Calculations on a Ga-on-Si substitution (Ga_{Si}) in 3C-SiC (3C polytype, charge 0, spin 1/2, about C3v symmetry, nucleus: C with 4 Si at 1.89 to 1.90 Å, 2.97 Å from the atom with the most spin, mean of 3 alike) with DFT-HSE06 yield an isotropic ¹³C hyperfine coupling constant of 7.51 MHz, a dipolar ¹³C hyperfine coupling constant T (A∥ = a_iso + 2T) of 6.11 MHz, a Voronoi spin population of the atom of 0.054 electrons, a s contribution to the site's PAW-sphere spin magnetisation of 0.002 electrons and a p-projected spin magnetization within the atom's PAW sphere of 0.033 electrons.